1T-NbS2 in P-3m1, Ni substituting for Nb, 1 in 9 by GFN1-xTB (tight binding) (remark: doubtful: it relaxed to a cell whose proportions differ from the given one's by over 8%) → DOS near E$_{F}$ (about ±0.4 eV) 0.899 states/eV per atom
CuHg$_{3}$Co$_{4}$S$_{8}$ in R$\bar{3}$m by DFT (PBEsol) → DOS near E$_{F}$ (about ±0.4 eV) 0.440 states/eV per atom
MnPt2Ag in P4/mmm, neutral Pt-on-Ag antisite, 32-atom cell by DFT (PBEsol) → DOS near E$_{F}$ (about ±0.4 eV) 0.704 states/eV per atom, net spin magnetic moment per cell 0.000 μ_B, largest local spin magnetic moment μ$_{spin}$ 3.475 μ_B
B20 PtAl in P2$_{1}$3, Mg$_{Al}$ center, 1/16 substitution by HLE17 → DOS near E$_{F}$ (about ±0.4 eV) 0.271 states/eV per atom
Sc$_{3}$SiC in Pm$\bar{3}$m, Sn$_{Si}$ center, 1/7 substitution by HSE06 hybrid DFT → DOS near E$_{F}$ (about ±0.4 eV) 0.378 states/eV per atom
CaTi2O4 in Cmcm, Sc substituting for Ca, 1 in 6 by r2SCAN meta-GGA → DOS near E$_{F}$ (about ±0.4 eV) 0.448 states/eV per atom
La2Au3GaAl4 in C222, Lu substituting for La, 1 in 6 by r2SCAN+SOC → DOS near E$_{F}$ (about ±0.4 eV) 0.401 states/eV per atom
YRh$_{2}$NiB in P2/m, O$_{B}$ center, 1/6 substitution by r2SCAN+rVV10 → DOS near E$_{F}$ (about ±0.4 eV) 0.368 states/eV per atom
La$_{2}$Cu$_{3}$Ga$_{4}$Ge in P$\bar{4}$m2 by HSE06 hybrid DFT → DOS near E$_{F}$ (about ±0.4 eV) 0.316 states/eV per atom
PtNi$_{3}$Al$_{4}$ in I4/mmm, V$_{Pt}^{×}$ center, 32 atoms per supercell by HSE06 hybrid DFT → DOS near E$_{F}$ (about ±0.4 eV) 0.306 states/eV per atom
Ti$_{7}$Co$_{6}$ in R$\bar{3}$m by r2SCAN meta-GGA → DOS near E$_{F}$ (about ±0.4 eV) 1.032 states/eV per atom
Rh$_{3}$In in I4/mmm, Ni$_{Rh}$ center (site 2 of 2), doped with 16.7% nickel by AM05+SOC → DOS near E$_{F}$ (about ±0.4 eV) 1.132 states/eV per atom, net spin magnetic moment per cell 0.848 μ_B, largest local spin magnetic moment μ$_{spin}$ 0.255 μ_B, maximum on-site orbital magnetic moment (absolute value) 0.014 μ_B
Ti3SiN2 in P63/mmc by r2SCAN-L → DOS near E$_{F}$ (about ±0.4 eV) 0.410 states/eV per atom
Ni$_{4}$AuAl$_{3}$ in P4/mmm by DFT (PBEsol) → DOS near E$_{F}$ (about ±0.4 eV) 0.480 states/eV per atom
NbMoSi in P$\bar{6}$2m, Mn$_{Mo}$ center, doped with 11.1% manganese by HISS → DOS near E$_{F}$ (about ±0.4 eV) 0.242 states/eV per atom
CoNi$_{2}$Sb in P4/mmm, C$_{i}^{×}$ center, 32 atoms per supercell by SG4 → DOS near E$_{F}$ (about ±0.4 eV) 0.786 states/eV per atom
Mg$_{2}$TaPt$_{3}$ in P4/mmm, Zn$_{Mg}$ center, 1/8 substitution by HSE06 hybrid DFT → DOS near E$_{F}$ (about ±0.4 eV) 0.333 states/eV per atom
PdCu$_{2}$Sn$_{2}$ in P$\bar{6}$m2, Zn$_{Pd}$ center, 1/6 substitution by DFT (PBEsol) → DOS near E$_{F}$ (about ±0.4 eV) 0.335 states/eV per atom
BaIr$_{2}$B$_{2}$ in I4/mmm, V$_{Ba}^{×}$ center, 25 atoms per supercell by BLYP → DOS near E$_{F}$ (about ±0.4 eV) 0.302 states/eV per atom
Ba2TiMoO6 in I4/mmm, N substituting for O, 1 in 18 by r2SCAN+rVV10 → DOS near E$_{F}$ (about ±0.4 eV) 0.316 states/eV per atom
TiAu$_{4}$ in C2/m, Bi$_{Ti}$ center, 1/6 substitution by HSE06 hybrid DFT → DOS near E$_{F}$ (about ±0.4 eV) 0.342 states/eV per atom
Cu$_{3}$Sn in P6$_{3}$/mmc, Nb$_{Sn}$ center, 1/6 substitution by DFT-LDA → DOS near E$_{F}$ (about ±0.4 eV) 0.350 states/eV per atom
V$_{5}$B$_{6}$ in Cmmm, Fe$_{V}$ center (site 2 of 3), 1/20 substitution by DFT (PBEsol) → DOS near E$_{F}$ (about ±0.4 eV) 0.407 states/eV per atom, spin polarization near the Fermi level 0.08 %, net spin magnetic moment per cell 1.703 μ_B, largest local spin magnetic moment μ$_{spin}$ 1.308 μ_B
HfZr$_{3}$Se$_{4}$Te$_{4}$ in Cm, Sb$_{Te}$ center (site 4 of 4), doped with 12.5% antimony by HSE06+D3(BJ) → DOS near E$_{F}$ (about ±0.4 eV) 0.152 states/eV per atom